formula & functional & remark & reaction energy for separately adsorbed reactants and products [eV] \\
\hline
Rh(CH$_{3}$)(CO)$_{2}$* dissociation into Rh(CO)$_{2}$* and CH$_{3}$* on the Al/Rh-terminated RhAl(110) surface & rev-vdW-DF2 & this method puts whole depositions too far uphill & -0.38 \\
reaction ZrCl4* + H* → ZrCl3* + HCl* on Si-terminated ZrSi2(021) (axes c < a < b) & RPBE//rev-vdW-DF2 & this method puts whole depositions too far uphill & 1.10 \\